Calculated properties

compound & space group & case & functional & remark & result \\
\hline
HfZrO$_{4}$ & Pc, No. 7 & O$_\text{i}$, net spin 0 μB at charge +2 and 1 μB at charge +1, in a metastable form at charge +1 & HISS & one charge is never the lowest (negative U) & configuration coordinate displacement ΔQ for the +2/+1 transition 3.80 amu^½ Å; peak atomic displacement for the +2/+1 charge-state pair 0.48 Å \\
OH-terminated α-Al$_{2}$O$_{3}$(0001) with 15.3 bridging OH nm⁻² & - & gain peak (mostly the antisymmetric C-H stretch of CH3 bonded to C) in the infrared difference spectrum (after less before, reacting groups only, field normal to the surface, 20 cm-1 line width) of the step O-H* + Si(nPr)Cl3 → O-Si(nPr)Cl2* + HCl, 1.4 nm² cell & r2SCAN+rVV10 & such values missed their lab check in r2SCAN+rVV10; the product may have lower forms & ν̃_harm 3055 1/cm \\
β-Si$_{3}$N$_{4}$(0001) substrate with reactive-site densities of 6.0 NH$_{2}$/nm² and 6.0 NH/nm² & - & reaction N-SiHCl2* + NH2 → N-SiHCl(NH2)* + Cl (ligand's substitution by a radical; following N-H* + SiHCl3 → N-SiHCl2* + HCl; the grafted Si is bonded to one NH of the surface), 1.50 nm² cell & rev-vdW-DF2//r2SCAN+rVV10 & not checked against measurements & reaction energy from separated reactants to separated products 0.11 eV; reaction energy to the adsorbed product state, referenced to the separated reactants, before desorption -1.32 eV; desorption energy E$_{des}$ (gaseous product) 1.43 eV \\
reactant complex of the gas-phase insertion ScCp2Cl + SiH2 → Sc(SiH2Cl)Cp2 & - & singlet & PBE0-D3(BJ)//ωB97X-D3(BJ) & not checked against measurements & 298 K enthalpy referenced to the isolated reactants -128.4 kJ mol⁻¹ \\